First-principles data

Formula	System	Theory	Remark	E_form using SiH4 gas and H2 gas as references [eV]	ΔΔE_ads vs. clean surface (positive = weaker binding) [eV]
SiH3SiHSiH3 adsorbed on Si-terminated NbSi2(10-12) precovered with 7.8 CH3 per nm²	1.53 nm² cell	RPBE//rev-vdW-DF2	the same calculation in rev-vdW-DF2 missed its lab check on clean surfaces; the surface itself rearranges; the layer rearranges into a higher form than its reference, and a lower one may exist; an adsorbed state may be short-lived; may include a further rebuilding of the surface	2.33	2.88